DFT results

1. CdPb4S3Se2 (No. 160): MS-B86bl formation energy per atom -0.43 eV per atom
2. AcHgO6I (P312), +3% biaxial strain in the (0001) plane, other dimensions held: r²SCAN frequency of the lowest Γ-point optical mode (negative values denote imaginary frequencies) 40.86 cm⁻¹, mean high-frequency relative permittivity 3.902, n∞ (orientational average) 1.975
3. NiSi2Y2Zn (No. 25), at p = 10 GPa: r2SCAN+rVV10 electronic density of states near the Fermi level (within about 0.2 eV) 0.522 states/eV per atom
4. La7In (Fm-3m): r²SCAN ν (Hill average) 0.279, polycrystalline longitudinal elastic wave velocity vl 2.729 km s⁻¹, S-wave velocity of the polycrystalline material 1.510 km s⁻¹, elastic Debye temperature θD 154.4 K
5. CdP2Si chalcopyrite: GW (G0W0@HSE06) calculated band gap 2.05 eV; vs expt.: band gap = 2.2 eV
6. FeSiY (No. 129): HSE06 (remark: without LO-TO splitting) maximum zone-center phonon frequency (no LO-TO splitting) 386 cm⁻¹
7. Br2CoF2K2 (No. 12): HSE06 (remark: without LO-TO splitting) maximum zone-center phonon frequency (no LO-TO splitting) 467 cm⁻¹
8. IrMnSnTi (No. 216): r²SCAN formation energy per atom -0.39 eV per atom
9. O3ScY (No. 161): PBEsol bulk modulus B0 156 GPa
10. C2F4 (No. 14), at p = 4 GPa: rVV10 (remark: without LO-TO splitting) maximum zone-center phonon frequency (no LO-TO splitting) 1856 cm⁻¹
11. NbIrIn (P-62m): PET-OMat-S (machine-learned potential) (remark: without LO-TO splitting) maximum zone-center phonon frequency (no LO-TO splitting) 216 cm⁻¹
12. A15 Mo3Pt: optB86b-vdW calculated band gap 0.00 eV; vs expt.: band gap = 0 eV (A15, a metal, no gap)
13. CsCdP (P63/mmc): B3LYP calculated band gap 1.23 eV
14. B2O3PbS3Zr (No. 1): r²SCAN (remark: doubtful) hole conductivity effective mass (directional harmonic mean) 1.462 m_e
15. GeNbSi3Ti (No. 5): PET-OMat-S (machine-learned potential) bulk modulus B0 147 GPa
16. AlBN2 (No. 7): DD-r2SCANH calculated band gap 4.66 eV